Simulation summary

r²SCAN+rVV10 predicts that vanadium triiodide (space group P6<sub>3</sub>/mcm, no. 193) has an E<sub>form</sub> of -0.69 eV atom⁻¹. When VI3 (phase not stated) is measured, the formation enthalpy is -64.7 kcal/mol (298 K).
DFT-PBE predicts that B<sub>2</sub>BeO<sub>4</sub> (space group P2<sub>1</sub>, no. 4) has an E<sub>form</sub> of -2.43 eV atom⁻¹.
DFT-r2SCAN predicts that SiH4 (space group P21/c) has a crystal density of 0.77 g/cc, a signed distance to the hull of all other phases (positive above) of -4 meV per atom and an atomisation energy per atom of 2.81 eV atom⁻¹.
DFT-PBE gives Cs5GdS4 (space group R3) a largest local moment of 6.90 Bohr magnetons, a spontaneous magnetization of 0.15 T and an energy by which FM order is favored over the best competing order of 0.0 meV per magnetic atom.
DFT-r2SCAN predicts that V3O2 (space group P21/m) has a largest local moment of 1.99 Bohr magnetons, a spontaneous magnetization of 0.00 T, a spin polarization ratio at the Fermi energy (absolute value) of 0.0 % and an energy by which FM order is favored over the best competing order of -210 meV per magnetic atom.
r²SCAN+U predicts that ordered Ba<sub>0.4</sub>Sr<sub>0.6</sub>MnO<sub>3</sub> (space group P4/mmm, no. 123) has a largest local moment of 2.55 Bohr magnetons, a spontaneous magnetization of 0.00 T and an energy by which FM order is favored over the best competing order of -31 meV per magnetic atom.
r²SCAN+U+rVV10 gives Ni(OH)<sub>3</sub>·H<sub>2</sub>O (space group Pc, no. 7) an E<sub>form</sub> of -1.01 eV atom⁻¹.
r²SCAN+rVV10 gives CrFI<sub>5</sub>Rb<sub>3</sub> (space group Pm, no. 6) a largest local moment of 2.62 Bohr magnetons, a spontaneous magnetization of 0.00 T and an energy by which FM order is favored over the best competing order of -6.7 meV per magnetic atom.
DFT-r2SCAN gives Cs<sub>2</sub>IrO<sub>4</sub>Pd (space group Amm2, no. 38) a crystal density of 5.32 g/cc, a signed distance to the hull of all other phases (positive above) of 26 meV per atom and an atomisation energy per atom of 4.10 eV atom⁻¹.
DFT-PBE predicts that La2CuNiO4 (space group I4/mmm) has a crystal density of 7.17 g/cc, a signed distance to the hull of all other phases (positive above) of 236 meV per atom, an atomisation energy per atom of 5.76 eV atom⁻¹ and an electronic density of states at the Fermi level N(E<sub>F</sub>) of 0.21 per eV per atom.
HSEsol gives Cu2PdCl4 (space group P-1) (no spin) an E<sub>form</sub> of -0.64 eV atom⁻¹.
DFT-r2SCAN gives Al<sub>2</sub>C<sub>3</sub>Zr<sub>2</sub> (space group R-3m, no. 166) a magnetic moment of 0.00 Bohr magnetons per atom.